First-principles data

amorphous indium-gallium oxide (1:5 In:Ga), O atom (neighbours Ga at 1.89 Å (which has 5 O), Ga at 1.93 Å (5 O), In at 2.05 Å (5 O)), defect-free, quenched sample 3, rearranged to a lower form, 1 eV broadening, energy scale calibrated to ZnO's measured peak by r²SCAN with half a core hole (remark: such values missed their lab check; a learned potential made the glass) => onset energy of the oxygen K-edge NEXAFS spectrum at the 0.25 Mb level 532.29 eV, normalized first moment of the O K-edge XAS spectrum over 528–548 eV 539.55 eV, 1st peak energy in O K-XANES (of 3 peaks) 534.4 eV, absorption peak position E_peak at the O K edge (peak 2 of 3) 540.3 eV, E_peak (O K-edge absorption, peak 3 of 3) 542.2 eV
near-interface Ge vacancy in SiO₂/Si₀.₇₅Ge₀.₂₅(110) (Si₀.₇₅Ge₀.₂₅ pseudomorphic to Si), 6.5 Å into the Si0.75Ge0.25 from interface 2, at a site bonded to 1 Ge + 3 Si by HSE06 (remark: one site in one model; includes a wider rearrangement of the stack; this method missed its lab check) => optical (vertical) defect level for charge 0 → -1, referenced to the valence band edge of Si₀.₇₅Ge₀.₂₅ 0.70 eV, Franck-Condon relaxation energy in charge state -1 after the vertical transition from 0 0.20 eV, optical (vertical) defect level for charge -1 → 0, referenced to the valence band edge of Si₀.₇₅Ge₀.₂₅ 0.31 eV, Franck-Condon relaxation energy in charge state 0 after the vertical transition from -1 0.20 eV, ΔQ (0/-1) 3.9 amu^½ Å
Si₃H₈* + F* → SiH₃SiH₂SiH₂* + HF* step on Si-terminated MoSi₂(112) (tetragonal phase) at 14.5 nm⁻² F precoverage, 1.24 nm² cell by RPBE//rev-vdW-DF2 (remark: the surface itself rearranges; the layer rearranges into a lower form than its reference; the layer has a lower arrangement that the search missed; the barrier may be far too high, as the path may not begin at the reactant's lowest pose; the layer rearranges into a higher form than its reference, and a lower one may exist; may include a further rebuilding of the surface) => activation barrier with respect to the separately adsorbed reactants 3.52 eV
amorphous gallium-zinc oxide (5:1 Ga:Zn), Zn atom (with a share of the trapped electrons; neighbours O at 1.96, 2.01 and 2.04 Å; nearest metal Ga at 2.54 Å; 2.29 Å from the defect) at interstitial H (charge -1; as a hydroxyl; nearest metals Zn at 2.3 Å, Ga at 2.3 Å, Ga at 2.4 Å, Ga at 2.7 Å and Ga at 3.0 Å) by HSE06 ΔSCF on r²SCAN geometries (remark: not checked against measurements; a learned potential made the glass; metals trap two of the electrons; includes a lasting rearrangement of the glass; without the cell's charged background, about 0.2 eV higher per unit of positive charge) => zinc 2p core-level binding energy minus its mean value in the film without defects -0.40 eV
NiAl (space group Pm-3m), kink in the step along [1-11] on the (110) surface, unreconstructed, from the vicinal (6 5 -2) and (10 7 -2) surfaces with kinks 8.3 and 11.6 Å apart and terraces 7.7 and 8.5 Å wide, mean of its four sorts of kink by RPBE on rescaled PBEsol geometries (remark: the same calculation in r2SCAN+rVV10 missed its lab check; not converged with the slab's thickness or the k-mesh; negative in at least one functional, perhaps from numerical error or the kinks' interaction) => energy cost of forming a single kink 255 meV
polar orthorhombic ZrO₂ (space group 29) with cation-site Be at 3.12% and compensating O vacancies on 1.56% of the O sublattice, (001) film at -2% biaxial strain, one quasi-random Zr31BeO63 cell, uniform polarization reversal through the tetragonal structure by LDA (remark: not checked against measurements) => switching barrier Eb 13.6 meV per formula unit, energy of the switched state relative to the initial state, with the dopant sites unchanged 3.7 meV per formula unit, switched charge density along c divided by two (Ps) 55.2 μC cm⁻²
initially bare Cu2O(111), after replacing 7.3 O per nm² by 2 Cl each, 1.24 nm² cell by RPBE//r²SCAN+rVV10 (remark: a rebuilt layer, which a real surface needn't reach) => shift of the vacuum level from the unmodified surface, relative to the potential deep in the slab 1.34 eV
(001)-oriented polar orthorhombic ZrO₂ (space group Pca2_1) between short-circuited (110)-oriented platinum electrodes, 8 cation planes thick, fcc Pt strained to fit the film, abrupt single-domain model, polarization counted from cubic fluorite, polarized from bottom to top, with one O moved from the film's outermost layer into the electrode at the top interface, one per 80 Å², neutral cell, planes counted from the interface that the polarization points away from by r²SCAN+rVV10 (remark: not checked against measurements; the electrode is strained by up to 5.3%; an electrode reconstructed; the defect may be spread over several sites) => layer-projected DOS at the Fermi energy, cation layer 1 0.028 per eV per cation, layer-projected DOS at the Fermi energy, cation layer 2 0.0020 per eV per cation, layer-projected DOS at the Fermi energy, cation layer 3 0.00012 per eV per cation, layer-projected DOS at the Fermi energy, cation layer 4 9.8e-06 per eV per cation, layer-projected DOS at the Fermi energy, cation layer 5 1.8e-05 per eV per cation, layer-projected DOS at the Fermi energy, cation layer 6 0.00026 per eV per cation